Formula; Symmetry; Functional; Result
CsNa₂CrS₄; I4̄2m, No. 121; r²SCAN+rVV10 shifted to the HSE06 gap; "theoretical absorption onset relative to the band gap 0.26 eV; optical absorption edge at 10 μm⁻¹ (direct transitions only) 2.49 eV; α_direct at λ = 589 nm 0.00 per μm; ideal solar conversion efficiency of a 0.5 micron thick PV cell without phonon-assisted absorption 14.4 %"
CaPd₂Pt; R3̄m, No. 166; r2SCAN meta-GGA; "mean Bader charge on calcium atoms 1.42 e; mean Bader charge on palladium atoms -0.38 e; mean Bader charge on platinum atoms -0.66 e"
NdMoBO₆; P2₁/c, No. 14; r2SCAN meta-GGA; "2p orbital population per O atom (occupied states) 4.8; O 2p-band center vs. VBM (occupied states) -2.20 eV"
Cu2HgSiS4; Pmn21; r2SCAN meta-GGA; m_e* 0.23 m0
Sc2Ni3Si; R-3m; r2SCAN meta-GGA; average volume per atom 13.6 A^3/atom
CaLa₂Y₃Te₆; C2/m, No. 12; r²SCAN+rVV10; average volume per atom 30.9 A^3/atom
double perovskite Ca₂LuNbO₆; -; HSE06 hybrid DFT; theoretical energy band gap 5.01 eV
ZnNi₂SbO₆; R3, No. 146; r²SCAN+U; "unscreened plasma frequency 0.29 eV; root mean square (RMS) electron velocity on the Fermi surface 1.15 ×10⁵ m/s; ρλ 741 ×10⁻¹⁶ Ω m²; spin polarization of the current 100 %"
MgPuN₂; C2/m, No. 12; r2SCAN meta-GGA; "shortest Mg–N bond length 2.24 angstrom; shortest Pu–N bond length 2.25 angstrom"
LiHf₂N₃; Cmcm, No. 63; r2SCAN meta-GGA; "electron effective mass m_e* along the c direction 0.20 m0; electron effective mass m_e* along the b direction 0.24 m0; a-axis electron effective mass 1.6 m0"
Sr₇Ge₆; Pnma, No. 62; r2SCAN meta-GGA; "elastic modulus c44 33.2 GPa; elastic modulus c55 28.8 GPa; elastic modulus c66 28.2 GPa"
Lu11Y5O24; P1; r2SCAN meta-GGA; "shortest Lu–O bond length 2.19 angstrom; shortest Y–O bond length 2.21 angstrom"